r2SCAN run on Nb2PtNi (I4/mmm), neutral Nb-on-Ni antisite, 36-atom cell finished: density of states within about 0.4 eV of the Fermi level = 0.736 states/eV per atom
r2SCAN run on Ca2Pd6Sb3 (P-62m), (10-10) surface plane, 13.2-Å-thick slab finished: mean distance to the nearest neighbour = 2.644 Å, distance between the film's outermost nuclei = 12.15 Å, shortest distance between two atoms = 2.511 Å
SOGGA run on Tl3SbAs2Te6 (C2/m) finished: formation energy = -0.12 eV per atom
rev-vdW-DF2 run on rock salt SnSe (Fm-3m), B_Sn, 1 out of 16 (remark: doubtful) finished: substitution energy = 2.42 eV
MS1 run on La8Ge3Se5 (R-3m), neutral V_Se (site 3 of 3), 32-atom host supercell finished: density of states within about 0.4 eV of the Fermi level = 0.398 states/eV per atom
HSE06 run on AgSn2InTe4 (P2/m) finished: density of states within about 0.4 eV of the Fermi level = 0.312 states/eV per atom
r2SCAN run on SrIn2P2 (R-3m), Zn substituting for In, 1 in 14 finished: lattice constant a = 4.128 Å, lattice constant c = 26.56 Å, mean distance from the doped site to its 4 nearest neighbours = 2.528 Å, change in volume per atom = -1.165 %
HSE12+SOC run on YAl (Cmcm), (001) surface plane, 6.6-Å-thick slab finished: work function = 3.48 eV
HSE06 run on Pt2Te (P6_3/mmc), (0001) surface plane, 13.0-Å-thick slab finished: work function = 4.98 eV
HISS run on orthorhombic SrNbO3, (100) surface plane, 11.3-Å-thick slab finished: calculated band gap = 0.00 eV
r2SCAN run on Mo10B5C (Cmme), middle pair finished: density of states within about 0.4 eV of the Fermi level = 0.517 states/eV per atom
HSE06 run on Cs2TeCl4Br2 (I4/mmm) finished: calculated smallest direct gap = 3.372 eV, hole mass (harmonic mean over directions) = 1.577 m_e
LDA run on W2Cr (I4/mmm), (101) surface plane, 11.6-Å-thick slab (remark: doubtful: it includes the strain energy of another functional's geometry) finished: surface energy = 4.06 J/m²
r2SCAN run on MgPb2SnSe4 (P-1) finished: lattice constant a = 4.209 Å, lattice constant b = 7.342 Å, lattice constant c = 7.351 Å
HSE06 run on InAl3P3Sb (R3m), Mg_Al (next to 4 P), 1 out of 12 (remark: doubtful) finished: calculated widest gap near the Fermi level = 1.113 eV, net spin moment of the cell = 0.000 μB, largest spin moment on one atom = 0.000 μB
PBEsol run on Mg4ZnSSe4 (P1) finished: calculated band gap = 2.37 eV
PBEsol run on Ta5Ru (Cmmm) finished: density of states within about 0.2 eV of the Fermi level = 0.779 states/eV per atom
r2SCAN run on Nb2NiSi2 (Immm), V substituting for Nb, 7.14% V finished: lattice constant a = 3.621 Å, lattice constant b = 5.031 Å, lattice constant c = 7.702 Å, mean distance from the doped site to its 15 nearest neighbours = 2.887 Å, change in volume per atom = -0.727 %
MACE-MPA-0 (machine-learned potential) run on NiAgAl3 (R3m) finished: formation energy = -0.07 eV per atom
r2SCAN+rVV10 run on CrZrTaC3 (Imm2) finished: calculated band gap = 0.00 eV
SOGGA run on TiMn2Sb (Fm-3m), Ge_Sb, 1 out of 8 finished: density of states within about 0.4 eV of the Fermi level = 0.811 states/eV per atom, spin polarisation near the Fermi level = -54.50 %, net spin moment of the cell = 8.549 μB, largest spin moment on one atom = 0.810 μB
HSE06 run on Y3Ag2Al7 (R-3m) finished: formation energy = -0.52 eV per atom
SOGGA run on CdSn4Te5 (I4/m) (remark: doubtful) finished: density of states within about 0.4 eV of the Fermi level = 0.199 states/eV per atom
r2SCAN run on RuPt3 (P4/mmm), (110) surface, 9.7 Å film finished: work function = 5.49 eV